Computed values

## 2H-aluminum monophosphide
GW (G₀W₀@PBE) results
calculated lowest direct band-gap energy E_dir: 3.290 eV
experiment: AlP (F-43m): smallest direct gap 3.62 eV

## GaInO3 [R3c, rhombohedral], -3% equibiaxial strain in (11-20)
DFT-PBE results
unit cell dimension a: 5.243 Å
c-axis length: 13.62 Å
mass density: 6.961 g/cm³
average nearest-neighbor distance: 1.979 Å
minimum first-shell coordination distance d_min of O: 1.933 Å
distance from oxygen to the furthest atom in its first coordination sphere: 2.299 Å

## NbRb3O8 [I-42m, tetragonal]
HSE06@PBE results
calculated bandgap energy: 5.2 eV

## GaInP2 [P3m1, trigonal], +0.8% equibiaxial strain in (0001)
WC+SOC results
calculated bandgap energy: 0.5 eV
experiment: unstrained Ga0.5In0.5P (alloy, F-43m): band gap 1.98 eV

## LiNbO3 [P21/c], +1.5% uniaxial strain along [010]
PET-MAD-S 1.6 (machine-learned potential) results
elastic strain energy: 0.789 meV per atom
longitudinal stress in uniaxial tension (+) or compression (−): 1.484 GPa

## InY2AlN4 [P-4m2]
DFT (LDA) results
calculated bandgap energy: 0.3 eV

## Pb2ZrTiO6 [I4mm]
PET-MAD-S 1.6+D3(BJ) (machine-learned potential) results
cell volume per atom: 13 Å³ per atom

## AlB3N4 [Imm2], at 2 GPa
GFN1-xTB (tight binding) results
cell volume per atom: 10 Å³ per atom

## Zn2CdMgO4 [P-42m, tetragonal]
TPSS results
calculated lowest direct band-gap energy E_dir: 0.843 eV

## W3Ti [P2/m, monoclinic], -0.75% [001] uniaxial strain
DFT-PBE results
density of electronic states g(E) within roughly 0.2 eV on either side of the Fermi level: 0.839 states/eV per atom
elastic strain energy: 0.601 meV per atom
longitudinal stress in uniaxial tension (+) or compression (−): -1.885 GPa

## LaYAl2O6 [R32], -3% biaxial strain in the (10-10) plane
DFT (r2SCAN) results
remark: doubtful: the cells may differ in a second way, such as a distortion that only some of them made, so their differences needn't come from the stated change
calculated bandgap energy: 4.5 eV

## Heusler Co2FeGe [Fm-3m]
LAK results
remark: doubtful
density of electronic states g(E) within roughly 0.2 eV on either side of the Fermi level: 0.141 states/eV per atom
spin polarisation near the Fermi level: 99.77 %